Simulation summary

* Pca2₁ Hf0.5Zr0.5O2 with 3.12% Ca on cation sites, compensated by vacancies on 1.56% of O sites, εxx = εyy = +1% referred to the polar phase's (001) plane, this phase's own lowest-energy orientation, one SQS realization, Zr16Hf15CaO63: HSE06 on r²SCAN+rVV10 geometries (remark: not checked against measurements) HOMO energy relative to the polar Pca2_1 film, anion-aligned -0.01 eV, conduction-band-minimum shift from the polar Pca21 film's value, anion-aligned 0.03 eV